Simulation summary

GW (G₀W₀@PBE) gives rock-salt RbBr (Fm-3m) (-3% [001] uniaxial strain, lateral dimensions fixed) a calculated direct gap Eg,dir of 6.804 eV. Experiment gives unstrained RbBr (Fm-3m) a band gap of 7.7 eV (single crystal).

B3LYP predicts that hexagonal MoSSe (P-6m2) (ε_biax = +1.5% in the (0001) plane) has a calculated direct gap Eg,dir of 1.538 eV.